hafnium aluminum oxynitride glass (Al/(Hf+Al) = 0.33, N/(N+O) = 0.14); r2SCAN+rVV10 (remark: a learned potential made the glass; this method failed its lab check; its conductivities tend to be low); k_AF (T = 100 K): 0.370 W/mK; k_AF (T = 150 K): 0.528 W/mK; k_AF (T = 200 K): 0.655 W/mK; k_AF (T = 250 K): 0.752 W/mK; k_AF (T = 400 K): 0.915 W/mK; k_AF (T = 500 K): 0.967 W/mK
amorphous Zr50Nb30La20 oxide; r2SCAN+rVV10 (remark: a learned potential made the glass; this method failed its lab check; its conductivities tend to be low); k_AF (T = 100 K): 0.443 W/mK; k_AF (T = 150 K): 0.618 W/mK; k_AF (T = 200 K): 0.744 W/mK; k_AF (T = 250 K): 0.833 W/mK; k_AF (T = 400 K): 0.973 W/mK; k_AF (T = 500 K): 1.02 W/mK
a-Al24.2Mg6.7Ge5.5Si3.2O60.4; r2SCAN+rVV10 (remark: a learned potential made the glass; this method failed its lab check; its conductivities tend to be low); k_AF (T = 100 K): 0.524 W/mK; k_AF (T = 150 K): 0.798 W/mK; k_AF (T = 200 K): 1.00 W/mK; k_AF (T = 250 K): 1.15 W/mK; k_AF (T = 400 K): 1.39 W/mK; k_AF (T = 500 K): 1.47 W/mK
amorphous Si52Mg48 oxide; r2SCAN+rVV10 (remark: a learned potential made the glass); ρ: 2.769 g/cm^3; elastic modulus: 97.342 GPa; avg. CN of cations: 4.420; mean nearest-neighbour bond distance: 1.838 angstrom; formation energy per atom (E_form): -2.987 eV/atom
In0.53Al0.3Ga0.11Si0.06O1.53 glass; r2SCAN+rVV10 (remark: a learned potential made the glass; this method failed its lab check; its conductivities tend to be low); thermal conductivity (Allen-Feldman, 300 K): 0.784 W/mK; thermal diffusivity D at T = 300 K: 0.319 mm²/s
Hf0.59Zr0.35Ba0.06O1.94 glass; r2SCAN+rVV10 (remark: a learned potential made the glass); ion-clamped dielectric constant: 4.35; static dielectric constant: 21.4
Si–N glass (93 at.% Si and 7 at.% N, 2.264 g/cc); r2SCAN+rVV10 (remark: a learned potential made the glass); c_v (harmonic, 100 K): 0.289 J/(g K); c_v (harmonic, 150 K): 0.459 J/(g K); c_v (harmonic, 200 K): 0.584 J/(g K); c_v (harmonic, 250 K): 0.670 J/(g K); c_v (harmonic, 300 K): 0.729 J/(g K); c_v (harmonic, 400 K): 0.800 J/(g K)
Si0.59Ge0.41O2 glass; r2SCAN+rVV10 (remark: a learned potential made the glass); ρ: 2.869 g/cm^3; elastic modulus: 62.043 GPa; avg. CN of cations: 4.020; mean nearest-neighbour bond distance: 1.674 angstrom; formation energy per atom (E_form): -2.449 eV/atom